amorphous 2:1:1 indium-gallium-zinc oxide, Ga atom (bonded to 5 O; 2.42 Å from the defect) at an O vacancy (charge +2; the missing O was bonded to 2 In, 1 Ga and 1 Zn; nearest metals In at 2.1 Å, Zn at 2.4 Å, Ga at 2.4 Å, In at 2.7 Å and In at 3.5 Å) / HSE06 on r²SCAN geometries (remark: such values missed their lab check; a learned potential made the glass; the structure isn't a minimum in HSE06) / ⁷¹Ga quadrupolar coupling constant C_Q -20.6 MHz
cleavage of the Ti–O bond by aqueous H2PO4⁻ in the Ti(OH)3-OTi(OH)3 cluster model of TiO2, explicit solvation by 3 further H2O, 1 mol dm⁻³ etchant, mechanism in which the metal first coordinates the new ligand / LC-ωPBE-D3(BJ)/SMD//B3LYP-D4 (remark: this method missed its lab check; the change with temperature is unreliable; the metal has fewer neighbors than in many solids, so may react far more easily than its film; the metal may hold too few waters; ωB97M-V's barriers on metals are below measured ones; forms with a further bridge, which can be much lower, were left out) / common logarithm of the transition-state theory (TST) rate per bond per second in 1 molar etchant at 80 °C 4.4 / common logarithm of the transition-state theory (TST) rate per bond per second in 1 molar etchant at 160 °C 5.8
MgO (Fm-3m), vacancy of Mg next to interstitial H, charge 0, spin 1/2, about C4v symmetry, nucleus: Mg with 6 O at 2.01 to 2.23 Å, 2.23 Å from the atom with the most spin / PBEsol on HSE06 geometries (remark: HSE06, which gave the structure, may spread the hole too far) / e²qQ/h for ²⁵Mg 2.85 MHz / Voronoi spin population of the atom 0.005 electrons
pristine (100) surface of TiN, reaction hexyne → C6H10* (in which its C bonds to the surface's N; hexyne = 3-hexyne), 10 Pa gas pressure, 1.16 nm² cell / transition-state theory on rev-vdW-DF2//r²SCAN+rVV10 (remark: this method missed its lab check on sticking probabilities; with estimated vibrations) / common logarithm of the forward reaction rate coefficient (per second, from the adsorbed state) at 250 °C 4.9
interstitial H in amorphous In-Ga oxide (In:Ga = 1:2) / HSE06 (relaxed in HSE06) (remark: a learned potential made the glass; not checked against measurements; the RPA puts such levels lower in energy; some of its traps are shallow in r2SCAN, and may ionise in a larger cell) / σ[ε(+1/-1)], site-to-site 0.22 eV / σ of ε(+1/-1) over sites, after any downhill hop at each charge 0.22 eV
cubic GaSb (#216), anti-phase boundary on the (112) plane, average of two inequivalent boundaries / PBEsol on r²SCAN geometries (remark: not checked against measurements; the two boundaries charge each other, so it depends on their spacing) / planar fault energy 259 mJ/m²
OH-terminated amorphous Al2O3 (7.2 OH nm⁻²), reaction MoF6 → MoF5* + F* at a full inhibitor layer of acetic acid (bound by AcOH + OH* → C2H3O2* + H2O; 5.4 per nm²), less one molecule per cell,, 1.11 nm² of surface per supercell / r²SCAN+rVV10 (remark: not checked against measurements; one patch of a glass that a learned potential made; other bonds change too; the reference layer relaxed to a lower form; the slab has a lower form) / reaction energy from the separated reactants to the adsorbed products 0.67 eV
zinc-blende InP (F-43m), vacancy of P, net spin 1 μB at charge 0 and 0 μB at charge -1 / r²SCAN + one-dimensional multiphonon theory with HSE06 coupling (remark: one charge is never the lowest (negative U); from an extrapolated curve; other routes probably dominate; such values missed their lab check badly, and real capture can be far faster) / hole capture cross-section σ_p at room temperature via direct multiphonon emission, defect charge q = -1 before capture 2.8e-16 cm²
3-layer WS2 slab with the stacking sequence AbA BcB AbA, anions in capital letters, lowest plane first, electric field D/ε0 applied along the stacking axis, positive bottom to top, atoms not allowed to move / LDA (remark: not checked against measurements) / out-of-plane electronic sheet polarizability divided by ε_0 (slope of the potential step as a function of field) 15.52 Å
gas-phase dissociation InMe3(thf) → InMe2(thf) + CH3, thf: tetrahydrofuran / B2GP-PLYP-D3(BJ)//ωB97X-D3(BJ) (remark: not checked against measurements) / BDE at 0 K 2.78 eV
isolated slab with 5 metal-atom layers built from bulk ferroelectric Pca21 Hf0.5Zr0.5O2 in the (010) orientation, P ∥ c, alternating Hf/Zr planes, unpassivated / r²SCAN+rVV10 (remark: not checked against measurements) / mean bond distance from O to its 2 nearest-neighbor cations at the surface where the vacuum level is lower 1.98 Å / average Bader charge of O bonded to 2 cations at the surface with the lower vacuum level -1.23 e / mean bond distance from O to its 4 nearest-neighbor cations at the surface where the vacuum level is lower 2.22 Å / average Bader charge of O bonded to 4 cations at the surface with the lower vacuum level -1.37 e
the reaction HfCl* + H* → Hf* + HCl* on Si-terminated HfSi(210) (axes b < c < a) / r²SCAN+rVV10//rev-vdW-DF2 (remark: the same calculation in rev-vdW-DF2 missed its lab check; freeing the products takes more than this barrier; no saddle, and the path may rise further; a reactant or product has no intact minimum) / barrier along the proposed path, relative to the separately adsorbed reactants 2.82 eV
Si(111), with one Cl on each top Si atom, etch step (*Si)2SiCl2 → the surface without it + SiCl2(g) (SiCl2 leaving; once the site has reacted with 1 HCl), 1.15 nm² cell / HSE06-D3(BJ)//r²SCAN+rVV10 (remark: not checked against measurements; includes the strain of a crowded layer) / reaction energy with the products still adsorbed 1.87 eV
cubic Ir (#225), free-standing (100) slab, 1.16 nm thick,, 6 atomic layers thick, top surface covered by an ordered hydrogen overlayer at 6.7 atoms nm⁻², T = 300 K, current ∥ [011] / PBEsol + non-self-consistent spin-orbit coupling on rescaled r²SCAN geometries (remark: not checked against measurements) / ballistic conductance per unit width at E − E_F = -0.2 eV 19.0 G₀/nm / ballistic conductance per unit width at E − E_F = -0.1 eV 17.9 G₀/nm / ballistic conductance per unit width at E − E_F = +0.1 eV 18.5 G₀/nm / ballistic conductance per unit width at E − E_F = +0.2 eV 17.9 G₀/nm
Hf0.5Zr0.5O2 (polar orthorhombic Pca2₁) doped with Ga on 6.25% of the cation sublattice and charge-balanced by vacancies on 1.56% of O sites, uniform switching through the tetragonal structure, (001) film, ε_biax = -2%, one quasirandom Hf15Zr15Ga2O63 cell / r²SCAN+rVV10 (remark: not checked against measurements) / ferroelectric switching barrier 56.7 meV per formula unit / energy difference between the reversed and initial states at fixed dopant positions 38.9 meV per formula unit / spontaneous polarization P_s (half the switched charge along c) 52.4 μC/cm2
Si dangling bond (three O back bonds) near the SiO2/Si(001) interface (model 2), 2.6 Å into the amorphous SiO2 from interface 1, total charge 0, reaction: among the atoms of Si• + HCl, a step that breaks H-Cl and Si-H and forms Si-H and Si-Cl / r2SCAN (remark: one path at one site in one model; not checked against measurements) / E_FS − E_IS 0.51 eV
tetragonal Al2Cu (#140), free-standing (110) slab, 0.99 nm thick,, 9-layer slab, Al-terminated on both sides, outermost Al–Al interlayer spacing 1.35 Å before relaxation, ordered N adlayer on the top surface at 4.9 atoms/nm², transport along [1-1-1] at 300 K / RPBE on rescaled r²SCAN geometries (remark: not checked against measurements) / ballistic conductance per unit width at E − E_F = -0.2 eV 6.96 G₀/nm / ballistic conductance per unit width at E − E_F = -0.1 eV 6.63 G₀/nm / ballistic conductance per unit width at E − E_F = +0.1 eV 7.63 G₀/nm / ballistic conductance per unit width at E − E_F = +0.2 eV 7.74 G₀/nm
orthorhombic Hf0.25Zr0.75O2 (space group Pbca, antipolar), zero pressure, one Zr24Hf8O64 SQS / PBEsol / calculated band gap E_g 3.9 eV
gas-phase reaction InMe2(dmp) → InMe2 + dmp, dmp: 3-dimethylaminopropyl / a collision-limit estimate on ωB97M-V//PBE0-D3(BJ) (remark: not checked against measurements) / log10 of the upper limit to the high-pressure-limit rate constant (s⁻¹) at 200 °C -14.4 / log10 of the upper limit to the high-pressure-limit rate constant (s⁻¹) at 300 °C -8.2 / log10 of the upper limit to the high-pressure-limit rate constant (s⁻¹) at 400 °C -3.9
NH2/NH-terminated amorphous Si3N4 (4.3 NH2/nm², 4.3 NH/nm²), reaction MoF6 → MoF5* + F* at a full inhibitor layer of acetic acid (bound by AcOH + NH2* → C2H3O2* + NH3; 4.3 per nm²), 1.16 nm² of surface per supercell / r²SCAN+rVV10 (remark: not checked against measurements; its edge-sharing tetrahedra may be unusually reactive; one patch of a glass that a learned potential made; the slab has a lower form) / reaction energy from the separated reactants to the adsorbed products -1.13 eV
CF3 adsorbed on bare CoSi2(111), ending in a Si-Co-Si trilayer, coverage 0.91 per nm², intact / vdW-DF2 (remark: not checked against measurements; at best metastable, as a reacted form is lower in r2SCAN+rVV10) / electronic adsorption energy ΔE_ads, exothermic negative -2.04 eV
low-density a-InGaZnO4 (ρ = 5.24 g/cm³), O atom (bonded to 2 In, 1 Ga and 1 Zn; to 1 In, 1 Ga and 1 Zn without the defect; 2.84 Å from the defect) at interstitial H (charge -1; as H on metal; nearest metals In at 1.7 Å, Ga at 3.1 Å, Ga at 3.5 Å, Zn at 3.7 Å and Ga at 3.7 Å) / r2SCAN (remark: such values missed their lab check; a learned potential made the glass; usually not the lowest form at this charge) / ¹⁷O quadrupole coupling C_Q (eQV_zz/h) -2.81 MHz / electric field gradient asymmetry parameter 0.71
the gas-phase dissociative electron attachment e⁻ + HfF2Cl2 → HfF2Cl⁻ + Cl / ωB97M-V//ωB97X-D3(BJ) (remark: not checked against measurements) / thermochemical threshold E_th(0 K) 4.00 eV
isolated Mn⁰–Cu⁰ atom pair, lowest electronic state found, unrestricted calculation / scalar-relativistic MP2 (remark: less sure, as one determinant describes the pair poorly; unlike r2SCAN's) / number of excess majority-spin electrons at a distance of 0.5 Å 4 / number of excess majority-spin electrons at a distance of 1.1 Å 0.00
monoclinic HfO2, Mo_i, charge -3, spin 1/2, about C1 symmetry, nucleus: O with 3 Hf at 2.01 to 2.14 Å, 3.1 Å from the atom with the most spin / PBEsol on HSE06 geometries (remark: this charge is never the stable one) / a_iso(¹⁷O) -17.0 MHz / A_dip(¹⁷O) (A∥ = A_iso + 2A_dip) -5.26 MHz / quadrupolar coupling constant χ of oxygen-17 0.77 MHz / Voronoi spin population of the atom 0.053 electrons
a regular Ga-O bond near the interface of amorphous SiO2 on β-Ga2O3(-201), 0.0 Å into the β-Ga2O3 from interface 1, total charge 0, reaction: Ga-O + H2 → Ga-H + H-O / r²SCAN+rVV10 (remark: one path at one site in one model; the bonds that change differ from those named; not checked against measurements) / forward activation energy 0.05 eV / E_a,rev 0.99 eV / E_FS − E_IS -0.93 eV
monoclinic Al9Ir2 (#14), structure optimized with r2SCAN, axes chosen so that c > b > a / LAK + Boltzmann transport with a constant mean free path (remark: the same calculation in r2SCAN missed its lab check) / effective carrier density derived from the magnitude of the averaged Hall coefficient at 295 K 2.56 ×10²² cm⁻³ / μ_H/λ at 295 K (mean free path λ in nm) 0.817 cm² V⁻¹ s⁻¹
*BHBr2 → *BHBr + *Br over Mo(111) / harmonic transition-state theory on RPBE//rev-vdW-DF2 (remark: a reactant or product has no intact minimum; further bonds break past the saddle) / log10 of the forward rate constant in s⁻¹ at 200 °C 12.0 / log10 of the forward rate constant in s⁻¹ at 300 °C 12.1 / log10 of the forward rate constant in s⁻¹ at 400 °C 12.2 / reactive sticking coefficient at 300 °C (log10) 0.0
isolated P⁰–Nb⁰ atom pair, lowest electronic state found, unrestricted calculation / scalar-relativistic r²SCAN / number of excess majority-spin electrons at a distance of 1.1 Å 2 / number of excess majority-spin electrons at a distance of 1.3 Å 4 / number of excess majority-spin electrons at a distance of 1.4 Å 4 / number of excess majority-spin electrons at a distance of 1.5 Å 2 / number of excess majority-spin electrons at a distance of 1.6 Å 2 / number of excess majority-spin electrons at a distance of 1.8 Å 2
hydroxylated (101) surface of α-cristobalite SiO2, 4.9 OH nm⁻², all single silanols, reaction O-Mo(NtBu)2(NMe2)* + H2S → O-Mo(NtBu)2(SH)* + HNMe2 (co-reactant's ligand exchange; following O-H* + Mo(NtBu)2(NMe2)2 → O-Mo(NtBu)2(NMe2)* + HNMe2; the grafted Mo is bonded to one O of the surface), slab model with a 1.63 nm² lateral cell / transition-state theory on RPBE//r²SCAN+rVV10 (remark: r2SCAN+rVV10 missed its lab check on barriers; the products lie above the transition state) / log10 r (r in s⁻¹ per free site), from the gas phase at 1 Torr and 100 °C -2.5 / log10 r (r in s⁻¹ per free site), from the gas phase at 1 Torr and 200 °C -1.6 / log10 r (r in s⁻¹ per free site), from the gas phase at 1 Torr and 300 °C -1.0 / log10 r (r in s⁻¹ per free site), from the gas phase at 1 Torr and 400 °C -0.5
AlN (0001) face bearing NH3 on one in four first-layer Al atoms and NH2 on all the others, once F has displaced 6.0 NH2/nm², periodic surface cell, 1.00 nm² in area / r²SCAN+rVV10 (remark: from a provisional projection; the polar slab has an unscreened field) / mean F-Al ICOHP for added F bonded to 1 Al -7.28 eV / average covalent bond order ICOBI between F and Al for newly added F bonded to 1 Al 0.56
Ruddlesden-Popper Sr4Ti3O10, (001) film at +1% biaxial strain, space group Fmm2, the ideal Ruddlesden-Popper cell's axes a ≤ b / PBEsol on r²SCAN+rVV10 geometries (remark: not checked against measurements) / mean O Born charge Z* parallel to a -3.06 e / mean Born charge of oxygen in the b direction -3.06 e / average Born effective charge of O along the c axis -2.95 e